{"formula": "amorphous InZnO_x (In/Zn = 1/3)", "case": "O atom (bonded to 2 In and 2 Zn; 3.97 Å from the defect) at interstitial H (charge +1; as a hydroxyl; nearest metals Zn at 2.4 Å, Zn at 2.5 Å, Zn at 2.5 Å, Zn at 2.5 Å and In at 2.6 Å)", "xc": "HSE06 on r²SCAN geometries", "remark": "such values missed their lab check; a learned potential made the glass", "NQCC C_Q for ¹⁷O [MHz]": -1.56}
{"formula": "a-InGaZnO (In:Ga:Zn = 4:1:1)", "case": "O atom (bonded to 2 In and 1 Zn; 3.72 Å from the defect) at an O vacancy holding two H (charge +2; as one H on metal and a hydroxyl; the missing O was bonded to 3 In and 1 Zn; nearest metals Zn at 1.9 Å, In at 2.1 Å, In at 2.2 Å, In at 2.4 Å and In at 3.6 Å)", "xc": "HSE06 on r²SCAN geometries", "remark": "such values missed their lab check; a learned potential made the glass", "NQCC C_Q for ¹⁷O [MHz]": 4.64}
{"formula": "amorphous InGaZnO4 cooled from the melt at 3 K/ps", "case": "O atom (bonded to 2 Ga and 1 Zn; 3.34 Å from the defect) at an O vacancy holding one H (charge -1; as H on metal; the missing O was bonded to 1 Ga and 3 Zn; nearest metals Zn at 2.0 Å, Ga at 2.0 Å, In at 2.1 Å, Zn at 2.8 Å and Ga at 2.9 Å)", "xc": "HSE06 on r²SCAN geometries", "remark": "such values missed their lab check; a learned potential made the glass; metals trap two of the electrons, and in HSE06 such forms are almost never as stable as charge +1", "NQCC C_Q for ¹⁷O [MHz]": 5.22}
{"formula": "a-InGaZnO (In:Ga:Zn = 3:1:2)", "case": "O atom (bonded to 4 In; 2.85 Å from the defect) at an O vacancy holding one H (charge +1; as H on metal; the missing O was bonded to 2 In, 1 Ga and 1 Zn; nearest metals Zn at 2.0 Å, In at 2.1 Å, Ga at 2.3 Å, In at 2.5 Å and Zn at 3.2 Å)", "xc": "r2SCAN meta-GGA", "remark": "such values missed their lab check; a learned potential made the glass; the sign means little, as η is near 1", "NQCC C_Q for ¹⁷O [MHz]": 2.68, "quadrupole asymmetry parameter η": 0.92}
{"formula": "amorphous Ga-Zn oxide (Ga:Zn = 2:1)", "case": "O atom (bonded to 3 Ga; 2.40 Å from the defect) at an O vacancy (charge 0; the missing O was bonded to 3 Ga; nearest metals Ga at 1.4 Å, Ga at 1.6 Å, Ga at 2.3 Å, Ga at 3.4 Å and Zn at 3.4 Å)", "xc": "LAK on r²SCAN geometries", "remark": "such values missed their lab check; a learned potential made the glass", "NQCC C_Q for ¹⁷O [MHz]": 5.18}
{"formula": "amorphous GaZnO_x (Ga/Zn = 5/1)", "case": "O atom (bonded to 2 Ga and 1 Zn; 3.19 Å from the defect) at interstitial H (charge -1; as a hydroxyl; nearest metals Ga at 2.3 Å, Zn at 2.4 Å, Ga at 2.5 Å, Ga at 2.6 Å and Ga at 2.7 Å)", "xc": "LAK on r²SCAN geometries", "remark": "such values missed their lab check; a learned potential made the glass; metals trap two of the electrons, and in HSE06 such forms are almost never as stable as charge +1; includes a lasting rearrangement of the glass", "NQCC C_Q for ¹⁷O [MHz]": 3.99}
{"formula": "amorphous InGaO_x (In/Ga = 1/1)", "case": "O atom (bonded to 2 In and 1 Ga; 2.93 Å from the defect) at an O vacancy holding two H (charge 0; as two H on metals; the missing O was bonded to 1 In and 2 Ga; nearest metals Ga at 1.9 Å, Ga at 2.0 Å, In at 2.2 Å, In at 3.2 Å and Ga at 3.2 Å)", "xc": "HSE06 on r²SCAN geometries", "remark": "such values missed their lab check; a learned potential made the glass; the sign means little, as η is near 1", "NQCC C_Q for ¹⁷O [MHz]": 6.09}
{"formula": "amorphous InZnO_x (In/Zn = 1/5)", "case": "O atom (bonded to 1 In and 2 Zn; to 1 In and 3 Zn without the defect; 2.16 Å from the defect) at an O vacancy (charge +2; the missing O was bonded to 4 Zn; nearest metals Zn at 1.9 Å, Zn at 2.3 Å, Zn at 2.3 Å, Zn at 2.6 Å and Zn at 3.1 Å)", "xc": "HSE06 on r²SCAN geometries", "remark": "such values missed their lab check; a learned potential made the glass", "NQCC C_Q for ¹⁷O [MHz]": 3.75}
{"formula": "a-InGaZnO (In:Ga:Zn = 4:2:3)", "case": "O atom (bonded to 1 In, 1 Ga and 1 Zn; 3.53 Å from the defect) at an O vacancy (charge +2; the missing O was bonded to 2 In and 1 Ga; nearest metals In at 2.3 Å, In at 2.3 Å, Ga at 2.4 Å, Zn at 2.6 Å and Zn at 3.4 Å)", "xc": "HSE06 on r²SCAN geometries", "remark": "such values missed their lab check; a learned potential made the glass", "NQCC C_Q for ¹⁷O [MHz]": 6.50}
{"formula": "a-InGaZnO (In:Ga:Zn = 2:1:1)", "case": "O atom (bonded to 2 Ga and 1 Zn at 1.84 to 1.97 Å), sample 1, generated by quenching, no defect introduced", "xc": "r2SCAN meta-GGA", "remark": "such values missed their lab check; a learned potential made the glass", "NQCC C_Q for ¹⁷O [MHz]": 3.79, "quadrupole asymmetry parameter η": 0.86}
{"formula": "amorphous In2O3", "case": "O atom (bonded to 4 In; 2.71 Å from the defect) at an O vacancy holding two H (charge 0; as two H on metals; the missing O was bonded to 4 In; nearest metals In at 1.8 Å, In at 2.4 Å, In at 2.5 Å, In at 3.1 Å and In at 3.7 Å)", "xc": "r2SCAN meta-GGA", "remark": "such values missed their lab check; a learned potential made the glass", "NQCC C_Q for ¹⁷O [MHz]": 2.89, "quadrupole asymmetry parameter η": 0.82}
{"formula": "amorphous In-Ga-Zn oxide (In:Ga:Zn = 1:1:2)", "case": "O atom (bonded to 3 In and 1 Zn at 1.97 to 2.33 Å), defect-free, quenched sample 4", "xc": "r2SCAN meta-GGA", "remark": "such values missed their lab check; a learned potential made the glass", "NQCC C_Q for ¹⁷O [MHz]": 1.85, "quadrupole asymmetry parameter η": 0.38}
{"formula": "a-InGaZnO (In:Ga:Zn = 5:1:3)", "case": "O atom (bonded to 4 In; 3.93 Å from the defect) at interstitial H (charge -1; as a hydroxyl; nearest metals Zn at 2.4 Å, Zn at 2.5 Å, In at 2.5 Å, In at 2.9 Å and In at 3.3 Å)", "xc": "HSE06 on r²SCAN geometries", "remark": "such values missed their lab check; a learned potential made the glass; it may ionize in a larger cell; metals trap two of the electrons, and in HSE06 such forms are almost never as stable as charge +1; includes a lasting rearrangement of the glass", "NQCC C_Q for ¹⁷O [MHz]": -1.51}
{"formula": "amorphous InZnO_x (In/Zn = 1/2)", "case": "O atom (bonded to 2 In and 2 Zn; 2.75 Å from the defect) at an O vacancy holding one H (charge -1; as H on metal; the missing O was bonded to 4 In; nearest metals In at 1.9 Å, In at 2.2 Å, In at 2.3 Å, In at 2.7 Å and Zn at 2.9 Å)", "xc": "LAK on r²SCAN geometries", "remark": "such values missed their lab check; a learned potential made the glass; it may ionize in a larger cell; metals trap two of the electrons, and in HSE06 such forms are almost never as stable as charge +1", "NQCC C_Q for ¹⁷O [MHz]": 0.89}
{"formula": "amorphous In-Ga-Zn oxide (In:Ga:Zn = 1:1:4)", "case": "O atom (bonded to 1 Ga and 2 Zn; 2.65 Å from the defect) at interstitial H (charge -1; as a hydroxyl; nearest metals Zn at 2.4 Å, Zn at 2.5 Å, Ga at 2.5 Å, Ga at 2.8 Å and In at 3.2 Å)", "xc": "HSE06 on r²SCAN geometries", "remark": "such values missed their lab check; a learned potential made the glass; it may ionize in a larger cell; metals trap two of the electrons, and in HSE06 such forms are almost never as stable as charge +1; includes a lasting rearrangement of the glass", "NQCC C_Q for ¹⁷O [MHz]": -3.96}
{"formula": "amorphous In-Ga oxide (In:Ga = 1:2)", "case": "O atom (bonded to 1 In and 2 Ga at 1.87 to 2.16 Å), defect-free, quenched sample 1", "xc": "LAK on r²SCAN geometries", "remark": "such values missed their lab check; a learned potential made the glass", "NQCC C_Q for ¹⁷O [MHz]": 2.72}
{"formula": "non-crystalline Ga2O3", "case": "O atom (bonded to 4 Ga; 2.77 Å from the defect) at interstitial H (charge -1; as H on metal; nearest metals Ga at 1.6 Å, Ga at 2.8 Å, Ga at 2.9 Å, Ga at 3.0 Å and Ga at 3.2 Å)", "xc": "HSE06 on r²SCAN geometries", "remark": "such values missed their lab check; a learned potential made the glass; usually not the lowest form at this charge", "NQCC C_Q for ¹⁷O [MHz]": 3.32}
{"formula": "a-InGaZnO (In:Ga:Zn = 5:1:6)", "case": "O atom (bonded to 1 In and 3 Zn; 3.01 Å from the defect) at interstitial H (charge -1; as a hydroxyl; nearest metals Zn at 2.3 Å, Zn at 2.4 Å, Zn at 2.8 Å, Zn at 2.8 Å and In at 2.8 Å)", "xc": "HSE06 on r²SCAN geometries", "remark": "such values missed their lab check; a learned potential made the glass; it may ionize in a larger cell; metals trap two of the electrons, and in HSE06 such forms are almost never as stable as charge +1; includes a lasting rearrangement of the glass; the sign means little, as η is near 1", "NQCC C_Q for ¹⁷O [MHz]": -2.81}
{"formula": "amorphous InZnO_x (In/Zn = 2/1)", "case": "O atom (bonded to 4 In and 1 Zn; to 3 In and 1 Zn without the defect; 2.90 Å from the defect) at an O vacancy holding one H (charge -1; as H on metal; the missing O was bonded to 3 In and 1 Zn; nearest metals Zn at 1.8 Å, In at 1.8 Å, In at 2.2 Å, Zn at 2.9 Å and In at 3.2 Å)", "xc": "r2SCAN meta-GGA", "remark": "such values missed their lab check; a learned potential made the glass; it may ionize in a larger cell; metals trap two of the electrons, and in HSE06 such forms are almost never as stable as charge +1", "NQCC C_Q for ¹⁷O [MHz]": -1.93, "quadrupole asymmetry parameter η": 0.64}
{"formula": "a-InGaZnO (In:Ga:Zn = 3:1:1)", "case": "O atom (bonded to 1 In, 1 Ga and 2 Zn at 1.93 to 2.20 Å), sample 2, generated by quenching, no defect introduced", "xc": "r2SCAN meta-GGA", "remark": "such values missed their lab check; a learned potential made the glass", "NQCC C_Q for ¹⁷O [MHz]": -1.19, "quadrupole asymmetry parameter η": 0.77}
{"formula": "a-InGaZnO (In:Ga:Zn = 1:2:1)", "case": "O atom (bonded to 1 In and 2 Ga; 1.65 Å from the defect) at interstitial H (charge +1; as a hydroxyl; nearest metals In at 2.5 Å, Ga at 2.5 Å, In at 2.6 Å, Ga at 3.0 Å and Ga at 3.0 Å)", "xc": "LAK on r²SCAN geometries", "remark": "such values missed their lab check; a learned potential made the glass; includes a lasting rearrangement of the glass", "NQCC C_Q for ¹⁷O [MHz]": -2.50}
{"formula": "a-InGaZnO (In:Ga:Zn = 1:3:2)", "case": "O atom (bonded to 1 In, 1 Ga and 1 Zn at 1.82 to 2.07 Å), sample 7, generated by quenching, no defect introduced", "xc": "r2SCAN meta-GGA", "remark": "such values missed their lab check; a learned potential made the glass; the sign means little, as η is near 1", "NQCC C_Q for ¹⁷O [MHz]": 3.90, "quadrupole asymmetry parameter η": 0.90}
{"formula": "amorphous In-Ga oxide (In:Ga = 3:1)", "case": "O atom (bonded to 3 Ga at 1.87 to 1.93 Å), defect-free, quenched sample 2", "xc": "LAK on r²SCAN geometries", "remark": "such values missed their lab check; a learned potential made the glass", "NQCC C_Q for ¹⁷O [MHz]": 6.91}